Compound & Symmetry & Theory & V/N [Å3/atom] \\
\hline
orthorhombic Mo$_2$B$_3$ & Imm2, No. 44 & MS2 & 9.6 \\